Calculated properties

NbWCSi (Pmm2, orthorhombic) | DFT (PBE) | density of states N(E) averaged over approximately E_F ± 0.4 eV 0.439 states/eV per atom
Hf3CN2 (I4/mmm), (001) surface, 20.7 Å film | DFT (PBE) | E_vac − E_F 2.3 eV
MgPbO2 (P4/nmm, tetragonal), (100) facet, 9.6 Å film | vdW-DF-cx | electron affinity χ 3.6 eV
ordered MoS1.5Se0.5 (P-6m2, hexagonal), rhenium substituting for molybdenum (site 1 of 3), 1 in 12 | PBE+D3(BJ) | unit-cell edge length a 3.170 Å | unit-cell parameter c 24.43 Å | average distance from the impurity site to the 6 nearest atoms 2.451 Å | volumetric strain based on volume per atom -0.701 %
RuPdSi4 (R-3m, rhombohedral) | revPBE | density of states N(E) averaged over approximately E_F ± 0.2 eV 0.362 states/eV per atom
IrPtCoAl3 (P4mm, tetragonal), (110) facet, 4.1 Å film | DFT (PBEsol) | surface energy σ 2.2 J/m^2
B8N7P (Pm, monoclinic), silicon substituting for boron (site 6 of 8), 12.5% Si | r2SCAN meta-GGA | density of states N(E) averaged over approximately E_F ± 0.4 eV 0.084 states/eV per atom
cubic SrTiO3 (Pm-3m, cubic), neutral missing strontium atom, 35-atom cell, from the pure elements | DFT (PBEsol) | defect formation energy 8.8 eV